Formula; Space group; Case; Functional; Result
cubic Ac4Si3; I-43d, No. 220; -; HSE06 hybrid DFT; "density ρ 7.17 g/cc; formation energy with respect to competing phases -30 meV atom⁻¹"
Ta2Ir2GaAs; I-42d; -; MPB, on r2SCAN with the gap of HSE06; smallest centre-to-centre separation of a waveguide pair at λ = 1550 nm 803 nm
orthorhombic MgAl3NOF12; Pmm2, No. 25; -; BSE on r2SCAN; "linear dichroism in O K-edge XAS 14.29 Mb; energy of the first O K-edge peak below the conduction band minimum (BSE) 7.2 eV"
CoGeTe; Pbca; temperature: 600, bands: hse06, doping: 21; Boltzmann transport at a constant relaxation time (r2SCAN's bands fitted to HSE06's, with spin-orbit coupling); "thermopower at 600 K for electron doping of 10²¹ cm⁻³ within the constant scattering time approximation -107 μV K⁻¹; electron transport effective mass at 600 K and a carrier density of 10²¹ cm⁻³ 1.11 m₀; electron complexity factor at 600 K and n = 10²¹ cm⁻³ 2.3; maximum n-type power factor at 600 K (τ = 10 fs) 29.0 μW/(cm K²); (S²σ)_max for electron doping along the highest-PF axis (CRTA, τ = 10 fs, T = 600 K) 64.1 μW/(cm K²); n-type power factor anisotropy at 600 K (best-axis peak over worst-axis value at the same doping) 2.6"
tetragonal Nb3Ga2; P4/mbm, No. 127; -; DFT (PBEsol); bulk resistivity at room temperature 17.4 μΩ·cm
monoclinic BaSr6PbBe4Ti7O26; Cm, No. 8; -; r2SCAN meta-GGA; "density ρ 5.27 g/cc; formation energy with respect to competing phases 46 meV atom⁻¹; cohesive energy of the solid 6.27 eV/atom"
rhombohedral MgTcC2; R-3m, No. 166; -; revTPSS; "density ρ 5.87 g/cc; electronic density of states at the Fermi level N(EF) 0.44 per eV per atom"
rhombohedral ZnAlPSe; R3m, No. 160; carriers: holes, per-atom: 0.1; r2SCAN meta-GGA; "r2SCAN-calculated critical temperature for superconductivity at a hole doping level of 0.1 per atom 0.1 K; superconducting critical temperature Tc at a hole doping of 0.1 per atom (anisotropic theory, r2SCAN) 0.1 K; r2SCAN λep at a hole doping of 0.1 h⁺/atom 0.31; logarithmic average phonon frequency ω_log at 0.1 holes per atom in r2SCAN 17.6 meV"